## monoclinic HfO2 (space group P21/c), Br on O's site, charge 0, spin 1/2, on the O site with 3 Hf at a mean 2.08 Å, about C1 symmetry, nucleus: Br with 3 Hf at 2.49 to 2.68 Å and 4 O at 2.60 to 2.84 Å, part of the defect, 2.49 Å from the atom with the most spin
PBEsol on HSE06 geometries results
remark: the isotropic part lacks core polarization
isotropic ⁷⁹Br hyperfine coupling a: -13.0 MHz
anisotropic ⁷⁹Br hyperfine constant b (A∥ = a + 2b): -2.37 MHz